Calculated properties

Calculations on PtHg (P4/mmm) (r2SCAN structure) with GGA-PBEsol yield a G/A (ballistic) across (001) of 0.806 ×10¹⁵ S/m², a G/A (ballistic) across (100) of 0.599 ×10¹⁵ S/m², a G/A (ballistic) across (110) of 0.517 ×10¹⁵ S/m², a G/A (ballistic) across (101) of 0.608 ×10¹⁵ S/m² and a G/A (ballistic) across (111) of 0.586 ×10¹⁵ S/m².

Calculations on W2CoB2 (Immm, #71) (relaxed using the r2SCAN functional, a the shortest axis and c the longest) with GGA-PBEsol yield a G/A (ballistic) across (111) of 0.715 ×10¹⁵ S/m².